HSE06 predicts that La substituting for Hf in Hf2S [P63/mmc] (1 in 16) has a substitution energy of 1.32 eV.